DFT results

With r2SCAN meta-GGA, we obtain for triclinic AlIn₅Ga₆O₁₈ (P1, triclinic) a mass density of 4.738 g/cc, an average distance from each atom to its closest neighbor of 1.875 Å, an a-axis length of 5.870 Å, a lattice constant b of 5.948 Å, a cell parameter along the c axis of 15.07 Å and an average bond length from In to its 5 closest atoms of 2.129 Å.
Calculations on rhombohedral RhPt(101̄1) surface (R3̄m, rhombohedral) (thickness t = 9.4 Å) with GGA-PBEsol yield a work function Φ of 5.47 eV.
With GGA-PBEsol, we obtain for hexagonal Ti₂PtAl₃(101̄0) surface (P6₃/mmc, hexagonal) (thickness t = 4.5 Å) a magnetization M of 0.31 μB/atom.
Calculations on tetragonal ZrRhCuSi₂(100) surface (I4̄m2, tetragonal) (thickness t = 5.6 Å) with SG4 yield a density of states N(E) averaged over approximately EF ± 0.2 eV of 0.924 states/eV per atom.
Calculations on SnSb2Te4 (R-3m) with DFT-LDA yield a theoretical largest energy gap near the Fermi level of 0.248 eV and a theoretical highest occupied to lowest unoccupied eigenvalue gap of 0.248 eV.
Calculations on rhombohedral PtPdNi₂(112̄0) surface (R3̄m, rhombohedral) (thickness t = 5.3 Å) with GGA-PBEsol yield an average distance from each atom to its closest neighbor of 2.479 Å, a distance between the top and bottom atomic planes of the slab of 4.055 Å and a shortest interatomic contact of 2.447 Å.
With PET-MAD-S 1.6 (machine-learned potential), we obtain for the (11-20) surface of CsClF6 (R-3m) (8.6 Å film) a surface formation energy of 0.15 J/m^2.
Calculations on a two-dimensional crystal of monoclinic Mo₂Se₃Te (P2/m, monoclinic) (2 monolayers) with r²SCAN+D3(BJ) yield a cleavage energy of 0.45 J/m^2.